DFT results

Calculations on a complex of Ba substituting for Hf and Cu in an interstitial position in monoclinic HfO2 (in its lowest form at each charge) with HSE06 (remark: the supercell may bias an open shell's anisotropy; not checked against measurements) yield a transition level above the valence band top at a hydrostatic volume change of -1.5% (0/-1) of 2.816 eV, a transition level above the valence band top at a hydrostatic volume change of +1.5% (0/-1) of 2.926 eV, a transition level above the valence band top at +2% biaxial strain in the (001) plane (0/-1) of 2.842 eV, a transition level above the valence band top at -1% strain under uniaxial stress along [100] (0/-1) of 2.821 eV and a transition level above the valence band top at +1% strain under uniaxial stress along [100] (0/-1) of 2.922 eV. Calculations on a complex of a Ga-on-As antisite and Te substituting for As in zinc-blende GaAs (in its lowest form at each charge) with HSE06 (remark: the spin is unsure) yield a transition level above the valence band top at a hydrostatic volume change of -1.5% (+1/0) of 0.245 eV, a transition level above the valence band top at a hydrostatic volume change of +1.5% (+1/0) of 0.299 eV, a transition level above the valence band top at +2% biaxial strain in the (001) plane in the most favourable orientation (+1/0) of 0.181 eV, a transition level above the valence band top at -1% strain under uniaxial stress along [110] in the most favourable orientation (+1/0) of 0.228 eV and a transition level above the valence band top at +1% strain under uniaxial stress along [110] in the most favourable orientation (+1/0) of 0.254 eV. Calculations on a complex of Al substituting for Zr and Ta substituting for Hf in HfZrO4 [Pc, #7] (an ordered alloy, in its lowest form at each charge) with HSE06 (remark: the supercell may bias an open shell's anisotropy; its two charges lie on unlike sites or axes; not checked against measurements) yield a transition level above the valence band top at a hydrostatic volume change of -1.5% (0/-1) of 4.964 eV, a transition level above the valence band top at a hydrostatic volume change of +1.5% (0/-1) of 4.924 eV, a transition level above the valence band top at -2% biaxial strain in the (001) plane (0/-1) of 4.924 eV, a transition level above the valence band top at -1% strain under uniaxial stress along [100] (0/-1) of 4.876 eV and a transition level above the valence band top at +1% strain under uniaxial stress along [100] (0/-1) of 5.006 eV. With HSE06, we obtain for a complex of Be substituting for Al and an As vacancy in zinc-blende AlAs (in its lowest form at each charge) (remark: not checked against measurements) a transition level above the valence band top at a hydrostatic volume change of -1.5% (+2/0) of 0.560 eV, a transition level above the valence band top at a hydrostatic volume change of +1.5% (+2/0) of 0.769 eV, a transition level above the valence band top at +2% biaxial strain in the (001) plane in the most favourable orientation (+2/0) of 0.683 eV and a transition level above the valence band top at +1% strain under uniaxial stress along [110] in the most favourable orientation (+2/0) of 0.658 eV.